Simulation summary

A C atom (in C3H9Si; bonded to 3 H and Si; one of 3 alike) of the adsorbed product of the step O-H* + SiMe3(NMe2) → O-SiMe3* + HNMe2 on Si$_{0.5}$Ge$_{0.5}$(100) surface with OH bound to the Si atom and H to the Ge atom of each dimer, on alternating sides of the row (coverage = 0.82/nm2) was studied in PBEsol ΔSCF on r²SCAN+rVV10 geometries (remark: not checked against measurements; one random arrangement of the alloy; the product may have lower forms), where its shift in carbon 1s binding energy from its value for C bonded to 3 H and one Si in N,N-dimethyltrimethylsilylamine vapour equals -1.06 eV.